compound; space group; case; functional; remark; N(E) within ~0.4 eV of EF [states/eV per atom]
Ru2Cl3Br3; Amm2; neutral V_Cl (site 1 of 2), supercell size: 32 atoms; rVV10; doubtful: the average over energy may be far from the value at the Fermi level itself, and can even change the other way; 0.637
Pt2Ga3; P-3m1; -; PBEsol; -; 0.229